First-principles data

When a surface Al atom (bonded to 3 N and F; 1.8 Å below the adsorbate-free surface's top heavy atom) beside reacted SiH2Cl2 (split into ClH2Si (on Al and F) and Cl (on Al)) on AlN(0001), with three F for every four top Al atoms (coverage 1.00 per nm²) is calculated with r²SCAN+rVV10 (remark: the slab has an unscreened polarization field; other products may be lower), the smallest bond length d(Al–N) is 1.87 Å, the longest Al–N bond length is 1.91 Å and the Al–F bond length is 1.92 Å.